formula & case & functional & remark & molecular adsorption energy (negative if bound) [eV] \\
\hline
a-HfO$_2$ (6.7 OH/nm²) & hexanethiol adsorbed, simulation cell cross-section 1.19 nm² & rev-vdW-DF2//r2SCAN+rVV10 & not checked against measurements; one patch of a glass that a learned potential made & -1.08 \\
a-SiO$_2$ (4.1 OH/nm²) & chlorotrimethylsilane adsorbed, simulation cell cross-section 1.45 nm² & ωB97M-V//r2SCAN+rVV10 & not checked against measurements; one patch of a glass that a learned potential made; the slab has a lower form & -0.87 \\